{"formula": "Cs2RbAg3P2", "sg": "R-3m", "xc": "r2SCAN+rVV10", "theoretical bandgap energy [eV]": 1.7}